Computed values

Cu24Fe2O15 (C2); r²SCAN+U; largest local moment: 3.64 μB; spontaneous magnetization: 0.00 T; ferromagnetic stabilization energy relative to the lowest competing magnetic order: -223 meV per magnetic atom